Formula; Symmetry; Case; Theory; Remark; Result; measured
MoTiWS6; -; 2D slab, +1% uniaxial strain in its plane, at right angles to a shortest lattice vector, other dimensions held; GGA-PBE; -; electron affinity (EA) 5.83 eV; -
ZnCdH2F2; Cmmm; -; PET-MAD-S 1.6+D3(BJ) (machine-learned potential); without LO-TO splitting; top zone-centre optical mode 1480 cm^-1; -
SnSi2CGe2; Imm2; -2.4% biaxial strain in the (010) plane; PET-OMAD-S (machine-learned potential); -; "ΔE vs. the undeformed cell 13.15 meV/atom; avg. in-plane stress (+ = tension) -4.726 GPa"; -
α-iron(II) sulphate; Cmcm; spins alternating (110) planes; revPBE; -; maximum local spin moment 3.639 Bohr magnetons; FeSO4 (CrVO4 type, Cmcm): ordered moment = 4.1 μB (for Fe)